First-principles data

PBEsol on HSE06 geometries predicts that the vacancy–gallium complex (V_Zn–Ga_Zn) in InGaZnO₄ [P2/m] (Ga and Zn ordered in rows, charge 0, spin 1/2, about Cs symmetry, nucleus: Ga with 5 O at 1.86 to 2.15 Å, 4.47 Å from the atom with the most spin, mean of 2 alike) (remark: this charge is never the stable one) has a quadrupole coupling eQVzz/h of ⁶⁹Ga of 11.1 MHz and a net spin on the atom (in its Voronoi cell) of 0.000 electrons. PBEsol on HSE06 geometries predicts that the hydrogen–vacancy complex (Hᵢ–V_Ga) in wurtzite GaN (charge 0, spin 1, about Cs symmetry, nucleus: Ga with 4 N at 1.93 to 1.94 Å, 1.94 Å from the atom with the most spin, mean of 2 alike) has a quadrupole coupling eQVzz/h of ⁶⁹Ga of 7.28 MHz and a net spin on the atom (in its Voronoi cell) of 0.002 electrons. PBEsol on HSE06 geometries predicts that Mg on Ga's site next to a vacancy of O in beta-Ga2O3 [C2/m] (charge 0, spin 1/2, on the O site with 3 Ga at a mean 1.91 Å and the Ga site with 6 O at a mean 2.00 Å, about C1 symmetry, nucleus: Ga with 3 O at 1.84 to 1.87 Å, with the most spin) (remark: this charge is never the stable one) has a quadrupole coupling eQVzz/h of ⁶⁹Ga of 26.2 MHz and a net spin on the atom (in its Voronoi cell) of 0.391 electrons.